Computed values

At the HSE06 on r2SCAN geometries level, an O atom (bonded to 1 In, 1 Ga and 2 Zn; 2.71 Å from the defect) at interstitial H (charge -1; as H on metal; nearest metals In at 1.7 Å, Ga at 2.4 Å, In at 2.6 Å, In at 3.1 Å and In at 3.2 Å) in am-InGaZnO4 (remark: such values missed their lab check; a learned potential made the glass; usually not the lowest form at this charge) shows a quadrupole coupling C_Q of ¹⁷O of 1.92 MHz. At the LAK on r2SCAN geometries level, an O atom (bonded to 3 Ga; 2.88 Å from the defect) at an O vacancy holding one H (charge +1; as H on metal; the missing O was bonded to 2 Ga and 1 Zn; nearest metals Ga at 1.8 Å, Zn at 2.2 Å, Ga at 2.8 Å, Ga at 3.1 Å and Ga at 3.3 Å) in a-Ga-Zn-O (cation ratio Ga:Zn = 2:1) (remark: such values missed their lab check; a learned potential made the glass) shows a quadrupole coupling C_Q of ¹⁷O of 5.76 MHz. At the HSE06 on r2SCAN geometries level, an O atom (bonded to 2 Ga and 1 Zn; to 3 Ga and 1 Zn without the defect; 3.03 Å from the defect) at an O vacancy holding one H (charge -1; as H on metal; the missing O was bonded to 2 In, 1 Ga and 1 Zn; nearest metals In at 2.0 Å, In at 2.2 Å, Ga at 2.2 Å, Zn at 2.3 Å and Ga at 3.5 Å) in a-In–Ga–Zn–O with cation ratio In:Ga:Zn = 1:3:2 (remark: such values missed their lab check; a learned potential made the glass; metals trap two of the electrons, and in HSE06 such forms are almost never as stable as charge +1) shows a quadrupole coupling C_Q of ¹⁷O of -4.34 MHz. According to r2SCAN with semicore states, an O atom (bonded to 1 In, 2 Ga and 1 Zn at 1.88 to 2.48 Å) in amorphous In-Ga-Zn oxide (In:Ga:Zn = 2:1:1) (defect-free, quenched sample 6) (remark: such values missed their lab check; a learned potential made the glass) has a quadrupole coupling C_Q of ¹⁷O of 2.75 MHz. According to LAK on r2SCAN geometries, an O atom (bonded to 3 In and 1 Zn; 3.53 Å from the defect) at interstitial H (charge -1; as a hydroxyl; nearest metals In at 2.2 Å, Zn at 2.4 Å, Zn at 2.5 Å, In at 2.5 Å and In at 2.9 Å) in a-In–Ga–Zn–O with cation ratio In:Ga:Zn = 5:1:6 (remark: such values missed their lab check; a learned potential made the glass; metals trap two of the electrons, and in HSE06 such forms are almost never as stable as charge +1; includes a lasting rearrangement of the glass) has a quadrupole coupling C_Q of ¹⁷O of 3.06 MHz.